DFT results

* beta-SeO$_2$: HSE06+D3 calculated bandgap energy 5.3 eV
* AgCd2GaSe2S2 (Cm): strained cells' levels (r2SCAN, without spin-orbit coupling) valence-band deformation potential 2.2 eV